Calculated properties

reaction Sc(N(CH3)2)2* + H* → Sc(N(CH3)2)* + HN(CH3)2* on Sc/Si-terminated ScSi(010) (axes c < a < b) / rev-vdW-DF2 (remark: the saddle is only one stage's, and another may be higher; DFT didn't follow the whole path) / TS Sc···N distance (bond cleavage) 2.14 Å / length of the forming N-H bond in the transition state 1.31 Å / ν‡ (magnitude of the imaginary frequency, fixed slab) 1089 cm⁻¹ / net Bader charge of the adsorbate at the transition state -0.18 e / zero-point energy contribution to the forward activation barrier 0.01 eV